{"compound": "Cs2PuBr5Cl", "space_group": "No. 8", "method": "TM", "remark": "doubtful: it includes the strain energy of another functional's geometry", "alloy formation enthalpy from the P-3m1 parent compounds Cs2PuCl6 and Cs2PuBr6 [meV atom⁻¹]": 1.245}